Computed values

compound & symmetry & case & theory & remark & formation energy [eV] \\
\hline
Si$_6$C$_5$Ge & R3 & neutral C vacancy (V$_\text{C}$) (site 3 of 3), 24 atoms per supercell, pure elements as reference & PBE & doubtful: it includes the strain energy of another functional's geometry & 3.01 \\
W$_3$MoSe$_8$ & P$\bar{6}$m2 & neutral Se antisite on the W site (Se$_\text{W}$) (site 2 of 2), 36 atoms per supercell, pure elements as reference & rev-vdW-DF2 & - & 4.60 \\